{"formula": "CeRu3B2", "sg": "P6/mmm", "xc": "r2SCAN", "real relative permittivity (n² − k²) at 633 nm": 5.4, "optical dielectric constant (imaginary part, 633 nm)": 25}